Relaxed structures from a DFT study of cyclo[CCCHCHCH] adsorbed on Pt(111)

They can include metastable forms and reference structures, such as a clean host or a free molecule. Learned potentials proposed many of the starting structures, and made any amorphous part.

A slab (C5H3Pt76), relaxed in rev-vdW-DF2 with the first 38 atoms held:
84
Lattice="12.1874 0 0 -6.0937 10.5546 0 0 0 25" pbc="T T F"
Pt 0 0 6
Pt 4.811 0.555 6
Pt 9.622 1.111 6
Pt 2.245 1.667 6
Pt 7.056 2.222 6
Pt -0.321 2.777 6
Pt 4.49 3.333 6
Pt 9.301 3.889 6
Pt 1.924 4.444 6
Pt 6.735 5 6
Pt -0.641 5.555 6
Pt 4.169 6.111 6
Pt -3.207 6.666 6
Pt 1.604 7.222 6
Pt 6.414 7.777 6
Pt -0.962 8.333 6
Pt 3.849 8.888 6
Pt -3.528 9.444 6
Pt 1.283 9.999 6
Pt 3.207 0.37 8.283
Pt 8.018 0.926 8.283
Pt 0.641 1.481 8.283
Pt 5.452 2.037 8.283
Pt 10.263 2.592 8.283
Pt 2.886 3.148 8.283
Pt 7.697 3.703 8.283
Pt 0.321 4.259 8.283
Pt 5.132 4.814 8.283
Pt -2.245 5.37 8.283
Pt 2.566 5.925 8.283
Pt 7.377 6.481 8.283
Pt 0 7.036 8.283
Pt 4.811 7.592 8.283
Pt -2.566 8.147 8.283
Pt 2.245 8.703 8.283
Pt -5.132 9.258 8.283
Pt -0.321 9.814 8.283
Pt 4.49 10.369 8.283
Pt 6.399 0.747 10.54
Pt 8.66 2.405 10.542
Pt 6.089 3.518 10.532
Pt 8.358 5.173 10.538
Pt 5.783 6.29 10.533
Pt -1.591 6.84 10.533
Pt 3.21 7.409 10.544
Pt -4.158 7.957 10.536
Pt 0.64 8.521 10.532
Pt 5.457 9.068 10.524
Pt -1.926 9.629 10.542
Pt 2.886 10.189 10.539
Pt 1.611 0.191 10.559
Pt 11.23 1.303 10.559
Pt 3.821 1.853 10.576
Pt 1.286 2.964 10.577
Pt -1.259 4.048 10.578
Pt 3.519 4.635 10.566
Pt 0.977 5.734 10.567
Pt 4.807 0.572 12.842
Pt 9.603 1.111 12.842
Pt 7.065 2.233 12.835
Pt 4.534 3.351 12.826
Pt 9.319 3.894 12.845
Pt 6.765 5.01 12.831
Pt -0.647 5.591 12.829
Pt 4.231 6.157 12.839
Pt -3.192 6.665 12.838
Pt 1.599 7.303 12.841
Pt 6.44 7.773 12.83
Pt -0.96 8.357 12.835
Pt 3.851 8.905 12.834
Pt -3.517 9.418 12.842
Pt 1.276 10.027 12.831
Pt 6.073 10.494 12.808
Pt 2.244 1.631 12.94
Pt -0.334 2.749 12.945
Pt 1.995 4.6 12.905
C 1.073 2.46 14.427
C 1.673 3.801 14.65
C 0.848 1.888 15.733
H 0.415 0.912 15.939
C 1.801 4.006 16.011
H 2.207 4.883 16.509
C 1.289 2.827 16.661
H 1.257 2.692 17.742

A slab (C5H3Pt76), relaxed in rev-vdW-DF2 with the first 38 atoms held:
84
Lattice="12.1874 0 0 -6.0937 10.5546 0 0 0 25" pbc="T T F"
Pt 0 0 6
Pt 4.811 0.555 6
Pt 9.622 1.111 6
Pt 2.245 1.667 6
Pt 7.056 2.222 6
Pt -0.321 2.777 6
Pt 4.49 3.333 6
Pt 9.301 3.889 6
Pt 1.924 4.444 6
Pt 6.735 5 6
Pt -0.641 5.555 6
Pt 4.169 6.111 6
Pt -3.207 6.666 6
Pt 1.604 7.222 6
Pt 6.414 7.777 6
Pt -0.962 8.333 6
Pt 3.849 8.888 6
Pt -3.528 9.444 6
Pt 1.283 9.999 6
Pt 3.207 0.37 8.283
Pt 8.018 0.926 8.283
Pt 0.641 1.481 8.283
Pt 5.452 2.037 8.283
Pt 10.263 2.592 8.283
Pt 2.886 3.148 8.283
Pt 7.697 3.703 8.283
Pt 0.321 4.259 8.283
Pt 5.132 4.814 8.283
Pt -2.245 5.37 8.283
Pt 2.566 5.925 8.283
Pt 7.377 6.481 8.283
Pt 0 7.036 8.283
Pt 4.811 7.592 8.283
Pt -2.566 8.147 8.283
Pt 2.245 8.703 8.283
Pt -5.132 9.258 8.283
Pt -0.321 9.814 8.283
Pt 4.49 10.369 8.283
Pt 1.612 0.142 10.534
Pt 6.425 0.713 10.517
Pt 11.236 1.273 10.54
Pt 3.851 1.806 10.512
Pt 8.666 2.406 10.522
Pt 1.301 2.939 10.521
Pt 6.097 3.501 10.531
Pt -1.255 4.068 10.53
Pt 8.355 5.18 10.522
Pt -1.592 6.833 10.536
Pt -1.914 9.577 10.532
Pt 2.901 10.175 10.522
Pt 3.554 4.628 10.588
Pt 1.004 5.747 10.578
Pt 5.757 6.286 10.621
Pt 3.243 7.394 10.627
Pt -4.207 7.923 10.61
Pt 0.681 8.469 10.583
Pt 5.464 9.036 10.575
Pt 4.843 0.465 12.822
Pt 9.628 1.211 12.842
Pt 2.274 1.585 12.83
Pt 7.085 2.179 12.832
Pt -0.306 2.744 12.83
Pt 4.52 3.125 12.808
Pt 9.355 3.886 12.828
Pt 1.883 4.306 12.821
Pt 6.856 4.91 12.791
Pt -0.59 5.518 12.841
Pt 3.792 9.154 12.824
Pt -3.463 9.399 12.849
Pt 1.248 10.006 12.825
Pt -6.029 10.547 12.825
Pt -3.104 6.619 12.863
Pt -0.91 8.277 12.854
Pt 4.218 5.748 13.026
Pt 1.689 7.155 13.003
Pt 6.568 7.734 13.028
C 3.951 8.001 14.332
C 5.186 7.273 14.405
C 2.806 7.226 14.863
C 4.87 6.012 15.076
C 3.443 5.929 15.201
H 5.582 5.277 15.452
H 2.069 7.668 15.546
H 2.921 5.096 15.676

A slab (C5H3Pt76), relaxed in rev-vdW-DF2 with the first 38 atoms held:
84
Lattice="12.1874 0 0 -6.0937 10.5546 0 0 0 25" pbc="T T F"
Pt 0 0 6
Pt 4.811 0.555 6
Pt 9.622 1.111 6
Pt 2.245 1.667 6
Pt 7.056 2.222 6
Pt -0.321 2.777 6
Pt 4.49 3.333 6
Pt 9.301 3.889 6
Pt 1.924 4.444 6
Pt 6.735 5 6
Pt -0.641 5.555 6
Pt 4.169 6.111 6
Pt -3.207 6.666 6
Pt 1.604 7.222 6
Pt 6.414 7.777 6
Pt -0.962 8.333 6
Pt 3.849 8.888 6
Pt -3.528 9.444 6
Pt 1.283 9.999 6
Pt 3.207 0.37 8.283
Pt 8.018 0.926 8.283
Pt 0.641 1.481 8.283
Pt 5.452 2.037 8.283
Pt 10.263 2.592 8.283
Pt 2.886 3.148 8.283
Pt 7.697 3.703 8.283
Pt 0.321 4.259 8.283
Pt 5.132 4.814 8.283
Pt -2.245 5.37 8.283
Pt 2.566 5.925 8.283
Pt 7.377 6.481 8.283
Pt 0 7.036 8.283
Pt 4.811 7.592 8.283
Pt -2.566 8.147 8.283
Pt 2.245 8.703 8.283
Pt -5.132 9.258 8.283
Pt -0.321 9.814 8.283
Pt 4.49 10.369 8.283
Pt 1.609 0.182 10.541
Pt 6.417 0.736 10.535
Pt 3.848 1.846 10.537
Pt 6.095 3.516 10.542
Pt 3.535 4.63 10.523
Pt 5.779 6.301 10.531
Pt 3.211 7.413 10.536
Pt -4.162 7.953 10.532
Pt 0.645 8.513 10.542
Pt 5.457 9.088 10.54
Pt -1.918 9.612 10.54
Pt 2.893 10.196 10.533
Pt 11.24 1.324 10.577
Pt 8.663 2.422 10.567
Pt 1.278 2.959 10.562
Pt -1.279 4.072 10.576
Pt 8.345 5.169 10.567
Pt 0.96 5.739 10.557
Pt -1.586 6.825 10.575
Pt 0.01 0.015 12.842
Pt 4.811 0.548 12.832
Pt 9.615 1.091 12.827
Pt 2.278 1.656 12.845
Pt 7.009 2.192 12.84
Pt 4.496 3.332 12.836
Pt 2.007 4.459 12.807
Pt 6.685 5.033 12.839
Pt 4.182 6.137 12.832
Pt -3.227 6.701 12.829
Pt 1.638 7.245 12.841
Pt 6.412 7.798 12.833
Pt -0.957 8.331 12.841
Pt 3.861 8.902 12.834
Pt -3.523 9.451 12.835
Pt 1.28 9.998 12.833
Pt -0.274 2.78 12.946
Pt 9.157 3.874 12.911
Pt -0.591 5.582 12.93
C -0.706 4.152 14.422
C -2.171 4.036 14.649
C -0.095 4.25 15.726
H 0.97 4.342 15.929
C 9.778 4.077 16.01
H 8.814 4.026 16.511
C -1.129 4.202 16.656
H -0.993 4.257 17.737

A slab (C5H3Pt76), relaxed in rev-vdW-DF2 with the first 38 atoms held:
84
Lattice="12.1874 0 0 -6.0937 10.5546 0 0 0 25" pbc="T T F"
Pt 0 0 6
Pt 4.811 0.555 6
Pt 9.622 1.111 6
Pt 2.245 1.667 6
Pt 7.056 2.222 6
Pt -0.321 2.777 6
Pt 4.49 3.333 6
Pt 9.301 3.889 6
Pt 1.924 4.444 6
Pt 6.735 5 6
Pt -0.641 5.555 6
Pt 4.169 6.111 6
Pt -3.207 6.666 6
Pt 1.604 7.222 6
Pt 6.414 7.777 6
Pt -0.962 8.333 6
Pt 3.849 8.888 6
Pt -3.528 9.444 6
Pt 1.283 9.999 6
Pt 3.207 0.37 8.283
Pt 8.018 0.926 8.283
Pt 0.641 1.481 8.283
Pt 5.452 2.037 8.283
Pt 10.263 2.592 8.283
Pt 2.886 3.148 8.283
Pt 7.697 3.703 8.283
Pt 0.321 4.259 8.283
Pt 5.132 4.814 8.283
Pt -2.245 5.37 8.283
Pt 2.566 5.925 8.283
Pt 7.377 6.481 8.283
Pt 0 7.036 8.283
Pt 4.811 7.592 8.283
Pt -2.566 8.147 8.283
Pt 2.245 8.703 8.283
Pt -5.132 9.258 8.283
Pt -0.321 9.814 8.283
Pt 4.49 10.369 8.283
Pt 1.586 0.197 10.528
Pt 11.221 1.327 10.541
Pt 3.858 1.857 10.534
Pt 1.305 2.977 10.527
Pt -1.278 4.081 10.544
Pt 3.563 4.636 10.541
Pt 8.32 5.194 10.529
Pt 0.974 5.744 10.521
Pt 5.763 6.303 10.538
Pt -1.63 6.846 10.532
Pt -4.218 7.978 10.541
Pt 0.61 8.51 10.529
Pt -1.953 9.626 10.542
Pt 6.407 0.736 10.565
Pt 8.654 2.414 10.56
Pt 6.128 3.479 10.606
Pt 3.21 7.449 10.582
Pt 5.389 9.102 10.592
Pt 2.861 10.213 10.602
Pt 0.034 0.076 12.835
Pt 4.748 0.564 12.836
Pt 2.282 1.708 12.834
Pt -0.19 2.888 12.849
Pt 9.293 4.022 12.816
Pt 1.977 4.487 12.826
Pt 6.71 5.043 12.837
Pt -0.648 5.593 12.832
Pt 4.173 6.144 12.836
Pt -3.281 6.705 12.832
Pt 1.579 7.178 12.812
Pt 6.331 7.844 12.844
Pt -1.107 8.293 12.848
Pt -3.595 9.472 12.838
Pt 1.042 9.848 12.841
Pt 9.833 1.369 12.859
Pt 4.534 3.331 12.851
Pt 7.128 2.136 13.005
Pt 3.739 9.098 13.025
C 8.479 1.05 14.313
C 2.391 10.1 14.325
C 8.395 1.461 15.679
C 2.297 9.703 15.695
H 8.363 2.493 16.025
H 2.292 8.675 16.054
C 8.337 0.309 16.486
H 8.261 0.316 17.573

A slab (C5H3Pt76), relaxed in rev-vdW-DF2 with the first 38 atoms held:
84
Lattice="12.1874 0 0 -6.0937 10.5546 0 0 0 25" pbc="T T F"
Pt 0 0 6
Pt 4.811 0.555 6
Pt 9.622 1.111 6
Pt 2.245 1.667 6
Pt 7.056 2.222 6
Pt -0.321 2.777 6
Pt 4.49 3.333 6
Pt 9.301 3.889 6
Pt 1.924 4.444 6
Pt 6.735 5 6
Pt -0.641 5.555 6
Pt 4.169 6.111 6
Pt -3.207 6.666 6
Pt 1.604 7.222 6
Pt 6.414 7.777 6
Pt -0.962 8.333 6
Pt 3.849 8.888 6
Pt -3.528 9.444 6
Pt 1.283 9.999 6
Pt 3.207 0.37 8.283
Pt 8.018 0.926 8.283
Pt 0.641 1.481 8.283
Pt 5.452 2.037 8.283
Pt 10.263 2.592 8.283
Pt 2.886 3.148 8.283
Pt 7.697 3.703 8.283
Pt 0.321 4.259 8.283
Pt 5.132 4.814 8.283
Pt -2.245 5.37 8.283
Pt 2.566 5.925 8.283
Pt 7.377 6.481 8.283
Pt 0 7.036 8.283
Pt 4.811 7.592 8.283
Pt -2.566 8.147 8.283
Pt 2.245 8.703 8.283
Pt -5.132 9.258 8.283
Pt -0.321 9.814 8.283
Pt 4.49 10.369 8.283
Pt 1.623 0.189 10.53
Pt 6.408 0.755 10.53
Pt 11.232 1.304 10.521
Pt 3.844 1.867 10.526
Pt 8.661 2.419 10.525
Pt 1.283 2.981 10.54
Pt 6.087 3.541 10.531
Pt 3.517 4.655 10.536
Pt 8.344 5.203 10.537
Pt 5.761 6.315 10.536
Pt -4.154 7.97 10.542
Pt 5.454 9.073 10.53
Pt 2.896 10.191 10.525
Pt -1.274 4.105 10.558
Pt 0.954 5.766 10.588
Pt -1.572 6.866 10.625
Pt 3.167 7.419 10.592
Pt 0.64 8.521 10.58
Pt -1.897 9.609 10.605
Pt 0.017 0.018 12.821
Pt 4.797 0.709 12.839
Pt 9.639 1.145 12.828
Pt 2.248 1.704 12.839
Pt 7.043 2.291 12.826
Pt -0.308 2.718 12.826
Pt 4.487 3.404 12.831
Pt 9.244 3.876 12.822
Pt 1.954 4.471 12.83
Pt 6.728 5.048 12.829
Pt 4.189 6.16 12.846
Pt -3.219 6.714 12.827
Pt 6.424 7.815 12.84
Pt 3.901 8.952 12.849
Pt 1.344 10.123 12.787
Pt -0.698 5.341 12.939
Pt -3.557 9.503 12.851
Pt 1.689 7.318 12.968
Pt -0.979 8.61 13.024
C 0.264 7.491 14.363
C -0.62 6.349 14.566
C -0.27 8.546 15.199
H 0.23 9.483 15.441
C -1.5 6.62 15.667
C -1.307 7.944 16.025
H -2.244 5.935 16.067
H -1.87 8.487 16.784
